Simulation summary

## La3Pd2Pt7 (R-3m)
r²SCAN results
remark: metallic, and in good metals electrons carry most of the heat
ratio of bulk to shear moduli (K/G): 3.04
longitudinal wave velocity: 4.02 km/s
S-wave velocity V_S: 1.92 km/s
v_m: 2.16 km/s
Debye temperature (Θ_D): 240 K
glass limit of κ_lat: 0.61 W/(m·K)

## Mn3NiRh12 (P4/mmm)
r²SCAN results
remark: metallic, and in good metals electrons carry most of the heat
ratio of bulk to shear moduli (K/G): 1.91
longitudinal wave velocity: 5.86 km/s
S-wave velocity V_S: 3.25 km/s
v_m: 3.62 km/s
Debye temperature (Θ_D): 452 K
glass limit of κ_lat: 1.2 W/(m·K)

## Ge7F16 (Cc)
r2SCAN+rVV10 results
ratio of bulk to shear moduli (K/G): 1.77
longitudinal wave velocity: 3.22 km/s
S-wave velocity V_S: 1.83 km/s
v_m: 2.04 km/s
Debye temperature (Θ_D): 249 K
glass limit of κ_lat: 0.65 W/(m·K)

## Na2PbI4 (Cmmm)
r2SCAN+rVV10 results
ratio of bulk to shear moduli (K/G): 1.72
longitudinal wave velocity: 2.31 km/s
S-wave velocity V_S: 1.32 km/s
v_m: 1.47 km/s
Debye temperature (Θ_D): 131 K
glass limit of κ_lat: 0.25 W/(m·K)

## C4H7O2N (P21)
r2SCAN+rVV10 results
ratio of bulk to shear moduli (K/G): 3.06
longitudinal wave velocity: 3.85 km/s
S-wave velocity V_S: 1.83 km/s
v_m: 2.06 km/s
Debye temperature (Θ_D): 305 K
glass limit of κ_lat: 1.0 W/(m·K)

## Ba7Ca5 (Cmmm)
r²SCAN results
remark: metallic, and in good metals electrons carry most of the heat
ratio of bulk to shear moduli (K/G): 2.23
longitudinal wave velocity: 2.41 km/s
S-wave velocity V_S: 1.28 km/s
v_m: 1.43 km/s
Debye temperature (Θ_D): 111 K
glass limit of κ_lat: 0.19 W/(m·K)

## La4GaTeSe2 (P2/m)
r2SCAN+rVV10 results
remark: metallic, and in good metals electrons carry most of the heat
ratio of bulk to shear moduli (K/G): 2.06
longitudinal wave velocity: 4.08 km/s
S-wave velocity V_S: 2.21 km/s
v_m: 2.47 km/s
Debye temperature (Θ_D): 236 K
glass limit of κ_lat: 0.49 W/(m·K)

## Sr2Pb2HoCu3O8 (P21/c)
r²SCAN results
ratio of bulk to shear moduli (K/G): 2.29
longitudinal wave velocity: 4.62 km/s
S-wave velocity V_S: 2.43 km/s
v_m: 2.71 km/s
Debye temperature (Θ_D): 333 K
glass limit of κ_lat: 0.90 W/(m·K)

## AgGa5Se8 (C2)
r²SCAN results
ratio of bulk to shear moduli (K/G): 1.82
longitudinal wave velocity: 3.69 km/s
S-wave velocity V_S: 2.08 km/s
v_m: 2.31 km/s
Debye temperature (Θ_D): 235 K
glass limit of κ_lat: 0.51 W/(m·K)

## Ca2SiO4 (C2/c)
r²SCAN results
ratio of bulk to shear moduli (K/G): 1.56
longitudinal wave velocity: 6.85 km/s
S-wave velocity V_S: 4.03 km/s
v_m: 4.47 km/s
Debye temperature (Θ_D): 559 K
glass limit of κ_lat: 1.5 W/(m·K)

## CaMnTi8(PO4)12 (R-3)
r2SCAN+U results
ratio of bulk to shear moduli (K/G): 1.62
longitudinal wave velocity: 7.34 km/s
S-wave velocity V_S: 4.27 km/s
v_m: 4.74 km/s
Debye temperature (Θ_D): 603 K
glass limit of κ_lat: 1.6 W/(m·K)

## YMg2Al (P4/mmm)
r²SCAN results
remark: metallic, and in good metals electrons carry most of the heat
ratio of bulk to shear moduli (K/G): 1.70
longitudinal wave velocity: 5.64 km/s
S-wave velocity V_S: 3.24 km/s
v_m: 3.60 km/s
Debye temperature (Θ_D): 377 K
glass limit of κ_lat: 0.84 W/(m·K)

## ZrS3 (P21/m)
r2SCAN+rVV10 results
ratio of bulk to shear moduli (K/G): 1.64
longitudinal wave velocity: 4.57 km/s
S-wave velocity V_S: 2.65 km/s
v_m: 2.94 km/s
Debye temperature (Θ_D): 317 K
glass limit of κ_lat: 0.72 W/(m·K)

## SrB2S4 (Cc)
r²SCAN results
ratio of bulk to shear moduli (K/G): 1.91
longitudinal wave velocity: 4.78 km/s
S-wave velocity V_S: 2.65 km/s
v_m: 2.96 km/s
Debye temperature (Θ_D): 323 K
glass limit of κ_lat: 0.76 W/(m·K)

## SrRhO3 (Cmcm)
r²SCAN results
remark: metallic, and in good metals electrons carry most of the heat
ratio of bulk to shear moduli (K/G): 1.95
longitudinal wave velocity: 6.53 km/s
S-wave velocity V_S: 3.60 km/s
v_m: 4.01 km/s
Debye temperature (Θ_D): 520 K
glass limit of κ_lat: 1.4 W/(m·K)

## ZrGeTe3 (Pnma)
r2SCAN+rVV10 results
ratio of bulk to shear moduli (K/G): 1.56
longitudinal wave velocity: 2.67 km/s
S-wave velocity V_S: 1.57 km/s
v_m: 1.74 km/s
Debye temperature (Θ_D): 164 K
glass limit of κ_lat: 0.32 W/(m·K)